Within PET-MAD-S 1.6 (machine-learned potential), the (11-20) surface of WMoN2 (P3m1) (7.3 Å film) is found to have a specific surface energy of 1.4 J m-2.
Within DFT-PBEsol, the (110) surface of SnSSe (Imma) (5.3 Å film) is found to have a specific surface energy of 0.3 J m-2.
Within WC, a (100)-oriented Mg3F2Br4 surface (I4/mmm, tetragonal) (7.7 Å thick film) (remark: doubtful: it includes the strain energy of another functional's geometry) is found to have a specific surface energy of 0.1 J m-2.
Within PBEsol+D3(BJ), a (010)-oriented ordered Ge0.5Si0.5O2 surface (Cmmm, orthorhombic) (12.4 Å thick film) (remark: doubtful: it includes the strain energy of another functional's geometry) is found to have a specific surface energy of 1.5 J m-2.
Measurements on the (001) surface of NaCl (Fm-3m) find a surface energy of 0.3 J/m² ((001) face, extrapolated to 0 K, cleavage or contact angle). The (001) surface of halite (NaCl) (14.0 Å thick film) was studied in MS2 (remark: doubtful: it includes the strain energy of another functional's geometry), where its specific surface energy equals 0.2 J m-2.
In experiments on Co (Fm-3m), the mean surface energy is 2.282 J/m² (high temperature, near melting point). Within DFT-PBEsol, a (111)-oriented Co surface (Fd-3m, cubic) (13.2 Å thick film) is found to have a specific surface energy of 2.8 J m-2.
Within PET-OMat-S (machine-learned potential), the (10-10) surface of V2C (P-3m1) (5.0 Å film) is found to have a specific surface energy of 3.1 J m-2.
Within DFT-PBE, a (11-20)-oriented Ga3Al2P3As2 surface (R3m, rhombohedral) (3.9 Å thick film) (remark: doubtful: it includes the strain energy of another functional's geometry) is found to have a specific surface energy of 0.6 J m-2.
Within DFT-r2SCAN, a (010)-oriented Zr2TiNbN4 surface (C2/m, monoclinic) (6.3 Å thick film) (remark: doubtful: it includes the strain energy of another functional's geometry) is found to have a specific surface energy of 2.7 J m-2.
a (11-20)-oriented GaAl4PAs4 surface (R3m, rhombohedral) (8.0 Å thick film) was studied in DFT-PBE, where its specific surface energy equals 0.7 J m-2.
Experimentally, SiO2 (amorphous) has a mean surface energy of 0.259 J/m² (296 K, surface in air, HF solution calorimetry). Within DFT-PBE, the (100) surface of stishovite (SiO2) (P42/mnm) (12.7 Å film) is found to have a specific surface energy of 1.0 J m-2.
a (001)-oriented Ta2C surface (Fd-3m, cubic) (6.6 Å thick film) was studied in optB88-vdW (remark: doubtful: it includes the strain energy of another functional's geometry), where its specific surface energy equals 2.6 J m-2.
Within PET-OMat-S (machine-learned potential), a (010)-oriented CaLa5 surface (C2/m, monoclinic) (3.8 Å thick film) is found to have a specific surface energy of 0.8 J m-2.
a (10-11)-oriented NiAl4 surface (R-3m, rhombohedral) (9.8 Å thick film) was studied in MACE-MPA-0 (machine-learned potential), where its specific surface energy equals 1.1 J m-2.
Within r2SCAN+rVV10, a (11-20)-oriented SnGeSTe surface (R3m, rhombohedral) (8.3 Å thick film) (remark: doubtful: it includes the strain energy of another functional's geometry) is found to have a specific surface energy of 0.3 J m-2.
a (010)-oriented alpha-PbO2-type GeO2 surface (Pbcn, orthorhombic) (10.8 Å thick film) was studied in DFT-PBEsol (remark: doubtful: it includes the strain energy of another functional's geometry), where its specific surface energy equals 1.6 J m-2.
Within SevenNet-0+D3(BJ) (machine-learned potential), the (001) surface of MgSiO3 (C2/m) (22.2 Å film) is found to have a specific surface energy of 1.8 J m-2.
Within CHGNet 0.3.0 (machine-learned potential), a (010)-oriented β-FeB surface (7.4 Å thick film) is found to have a specific surface energy of 1.7 J m-2.
Within DFT-PBEsol, a (11-20)-oriented CdHgZn3S5 surface (R3m, rhombohedral) (7.8 Å thick film) is found to have a specific surface energy of 0.4 J m-2.
The (010) surface of Hg6SeTe5 (Cm) (6.8 Å film) was studied in PET-OMAD-S (machine-learned potential), where its specific surface energy equals 0.2 J m-2.
The (100) surface of NiAl (C2/m) (5.3 Å film) was studied in DFT-PBEsol, where its specific surface energy equals 2.1 J m-2.
a (100)-oriented ZrTi5N6 surface (C2/m, monoclinic) (6.4 Å thick film) was studied in PET-OMat-S (machine-learned potential), where its specific surface energy equals 1.3 J m-2.
Within DFT-PBEsol, a (110)-oriented Ti2AgZn surface (P4/mmm, tetragonal) (8.0 Å thick film) is found to have a specific surface energy of 1.7 J m-2.
a (010)-oriented monoclinic NbTe2 surface (7.3 Å thick film) was studied in DFT-r2SCAN (remark: doubtful: it includes the strain energy of another functional's geometry), where its specific surface energy equals 0.5 J m-2.
a (100)-oriented ordered Hf0.25Ti0.75 surface (Imm2, orthorhombic) (9.0 Å thick film) was studied in PET-OMat-S (machine-learned potential), where its specific surface energy equals 1.8 J m-2.
Within DFT-PBEsol, the (100) surface of Mn2NiSi (I-4m2) (3.6 Å film) is found to have a specific surface energy of 2.5 J m-2.
Within DFT-PBEsol, the (010) surface of Cu2InAlO4 (C2/m) (4.6 Å film) is found to have a specific surface energy of 1.1 J m-2.
Within MACE-MPA-0 (machine-learned potential), a (101)-oriented SrNi2As2 surface (I4/mmm, tetragonal) (3.9 Å thick film) is found to have a specific surface energy of 0.6 J m-2.
The (100) surface of WMoSi4 (C2/m) (3.9 Å film) was studied in revPBE (remark: doubtful: it includes the strain energy of another functional's geometry), where its specific surface energy equals 2.4 J m-2.
Within DFT (LDA), a (11-20)-oriented CdSiAs2 surface (R3m, rhombohedral) (8.3 Å thick film) (remark: doubtful: it includes the strain energy of another functional's geometry) is found to have a specific surface energy of 0.4 J m-2.
a (11-20)-oriented HfMoCN surface (P3m1, trigonal) (8.8 Å thick film) was studied in DFT (LDA), where its specific surface energy equals 3.1 J m-2.
a (100)-oriented TiSiGe surface (Fdd2, orthorhombic) (4.9 Å thick film) was studied in DFT-r2SCAN (remark: doubtful: it includes the strain energy of another functional's geometry), where its specific surface energy equals 1.2 J m-2.